Computed values

α-As₂Se₃, Si_Se, on the 4e site with 2 As neighbours at a mean 2.43 Å; r2SCAN+rVV10; Si–Se nearest-neighbour bond length for charge +2: 2.27 angstrom; silicon displacement from the lattice site in the +2 charge state: 1.73 angstrom; Si–Se nearest-neighbour bond length for charge +1: 2.26 angstrom; silicon displacement from the lattice site in the +1 charge state: 1.60 angstrom; Si–As nearest-neighbour bond length for charge 0: 2.39 angstrom; silicon displacement from the lattice site in the 0 charge state: 0.74 angstrom
orthorhombic Sb2Se3 (Pnma), Si on Sb's site, on the 4c site with 5 Se neighbours at a mean 2.84 Å; HSE; Si–Se nearest-neighbour bond length for charge +1: 2.24 angstrom; silicon displacement from the lattice site in the +1 charge state: 1.01 angstrom; Si–Se nearest-neighbour bond length for charge -1: 2.41 angstrom; silicon displacement from the lattice site in the -1 charge state: 0.10 angstrom